First-principles data

Ni2AsBr (P-6m2) (at 10 GPa) was studied in DFT (r2SCAN), where its D(E) averaged from about 0.2 eV below to about 0.2 eV above E<sub>F</sub> equals 0.531 states/eV per atom and its average electron speed at the Fermi level equals 4.261 10⁵ m/s.

β′-ZnCu was studied in SCAN, where its D(E) averaged from about 0.2 eV below to about 0.2 eV above E<sub>F</sub> equals 0.234 states/eV per atom and its average electron speed at the Fermi level equals 14.01 10⁵ m/s.

Within DFT (PBE), AgTi<sub>2</sub> (I4/mmm, No. 139) (pressurized to 1.5 GPa) is found to have a D(E) averaged from about 0.2 eV below to about 0.2 eV above E<sub>F</sub> of 0.732 states/eV per atom and an average electron speed at the Fermi level of 3.244 10⁵ m/s.

Within DFT (r2SCAN), CoMoSi<sub>2</sub> (P4/mmm, No. 123) is found to have a D(E) averaged from about 0.2 eV below to about 0.2 eV above E<sub>F</sub> of 0.706 states/eV per atom and an average electron speed at the Fermi level of 3.726 10⁵ m/s.